Calculated properties

[HSE06//r2SCAN+rVV10] fluorinated α-Al₂O₃(0001) (15.3 bridging F/nm²) after adsorption of 0.7 HF/nm², reaction HF(g) → HF(surface, split or whole), 1.37 nm² slab cell (remark: not checked against measurements): mean energy change of the reaction on going from zero to this coverage = -0.05 eV
[HSE06//r2SCAN+rVV10] Si(110), H-capped at every top Si atom, with Br in place of 7.2 H per nm², reaction H(surface) + 1/2 Br2(g) → Br(surface) + 1/2 H2(g), 1.25 nm² slab cell (remark: r2SCAN+rVV10 missed its lab check on metals; a rebuilt layer, which a real surface needn't reach): mean energy change of the reaction on going from zero to this coverage = -1.03 eV
[HSE06//r2SCAN+rVV10] (101̄0) face of beta-Si₃N₄, initially unpassivated, after 0.8 N per square nanometer are each substituted with 3 F, reaction N(surface) + 3 HF(g) → 3 F(surface) + NH3(g), 1.32 nm² slab cell (remark: not checked against measurements; a rebuilt layer, which a real surface needn't reach): mean energy change of the reaction on going from zero to this coverage = -8.73 eV
[r2SCAN+rVV10] initially bare Cu(110), after adsorbing 8.4 H per nm², reaction 1/2 H2(g) → H(surface), 0.72 nm² cell (remark: this method missed its lab check): mean energy change of the reaction on going from zero to this coverage = -0.30 eV, mean energy of reaction for raising the coverage from 5.6 per nm² to this value = -0.29 eV
[r2SCAN+rVV10] AlN(101̄0) slab, initially bare, with F surface coverage of 19.4 atoms per square nanometre, reaction HF(g) → F(surface) + 1/2 H2(g), 0.93 nm² slab cell (remark: not checked against measurements; a rebuilt layer, which a real surface needn't reach): mean energy change of the reaction on going from zero to this coverage = -1.13 eV
[(RPA+rSE)@PBEsol//r2SCAN+rVV10] Ge(111), H-capped at every top Ge atom, with I in place of 2.4 H per nm², reaction H(surface) + HI(g) → I(surface) + H2(g), 1.25 nm² slab cell (remark: r2SCAN+rVV10 missed its lab check on metals): mean energy change of the reaction on going from zero to this coverage = -1.10 eV
[r2SCAN+rVV10] OH-covered anatase TiO₂(001) with 4.7 nm⁻² on-top OH, after one-for-one Br-for-OH exchange of 1.6 OH nm⁻², reaction OH(surface) + HBr(g) → Br(surface) + H2O(g), 1.28 nm² slab cell (remark: not checked against measurements; a rebuilt layer, which a real surface needn't reach): mean energy change of the reaction on going from zero to this coverage = -0.12 eV, mean energy of reaction for raising the coverage from 0.8 per nm² to this value = -0.14 eV
[HSE06//r2SCAN+rVV10] hydroxylated bixbyite In₂O₃ (111) slab, 3.4 bridging OH per nm², 1.1 OH per nm² replaced by Cl, reaction OH(surface) + 1/2 Cl2(g) → Cl(surface) + 1/2 O2(g) + 1/2 H2(g), 1.78 nm² slab cell (remark: not checked against measurements): mean energy change of the reaction on going from zero to this coverage = 0.61 eV
[rev-vdW-DF2//r2SCAN+rVV10] initially bare Si0.5Ge0.5(100), with buckled dimers (p(2×2)), after adsorbing 4.9 Br per nm², reaction Br(g) → Br(surface), 1.23 nm² cell (remark: r2SCAN+rVV10 missed its lab check on metals; one random arrangement of the alloy): mean energy change of the reaction on going from zero to this coverage = -3.21 eV
[RPBE//r2SCAN+rVV10] Al(111) slab, initially bare, with N surface coverage of 10.9 atoms per square nanometre, reaction N(g) → N(surface), 0.83 nm² slab cell (remark: r2SCAN+rVV10 missed its lab check; a rebuilt layer, which a real surface needn't reach): mean energy change of the reaction on going from zero to this coverage = -6.36 eV
[rev-vdW-DF2//r2SCAN+rVV10] amorphous HfO2 with 6.7 OH per nm², after adsorbing 6.7 HF per nm², reaction HF(g) → HF(surface, split or whole), 1.20 nm² cell (remark: not checked against measurements; a rebuilt layer, which a real surface needn't reach; one patch of a glass that a learned potential made): mean energy change of the reaction on going from zero to this coverage = -1.28 eV, mean energy of reaction for raising the coverage from 5.0 per nm² to this value = -1.21 eV
[HSE06//r2SCAN+rVV10] InP(110) slab, initially bare, with F surface coverage of 20.4 atoms per square nanometre, reaction HF(g) → F(surface) + 1/2 H2(g), 1.47 nm² slab cell (remark: r2SCAN+rVV10 missed its lab check on metals; a rebuilt layer, which a real surface needn't reach): mean energy change of the reaction on going from zero to this coverage = -0.41 eV
[r2SCAN+rVV10] Ir(111) slab, initially bare, with F surface coverage of 5.2 atoms per square nanometre, reaction F(g) → F(surface), 0.76 nm² slab cell (remark: this method missed its lab check): mean energy change of the reaction on going from zero to this coverage = -3.50 eV
[RPA@PBEsol//r2SCAN+rVV10] initially bare wurtzite ZnO(10-10), after adsorbing 3.0 HCl per nm², reaction HCl(g) → HCl(surface, split or whole), 1.34 nm² cell (remark: not checked against measurements): mean energy change of the reaction on going from zero to this coverage = -2.13 eV
[r2SCAN+rVV10] TiN(100), bare before modification, with each of 2.8 N per nm² replaced by 3 Cl, reaction N(surface) + 3 HCl(g) → 3 Cl(surface) + NH3(g), 0.71 nm² slab cell (remark: not checked against measurements; a rebuilt layer, which a real surface needn't reach): mean energy change of the reaction on going from zero to this coverage = -3.25 eV, mean energy of reaction for raising the coverage from 1.4 per nm² to this value = -2.83 eV
[RPBE//r2SCAN+rVV10] (101) face of low cristobalite (SiO₂), starting from 4.9 F nm⁻², following replacement of 3.7 O nm⁻² at a ratio of 2 F per O, reaction O(surface) + F2(g) → 2 F(surface) + 1/2 O2(g), 1.63 nm² slab cell (remark: not checked against measurements): mean energy change of the reaction on going from zero to this coverage = -3.67 eV